Simulation summary

With SevenNet-l3i5 (machine-learned potential), we obtain for Zr3Ir2PdAl3 (space group P-62m) a frequency of the lowest Γ-point optical mode (negative values denote imaginary frequencies) of 68.70 cm^-1.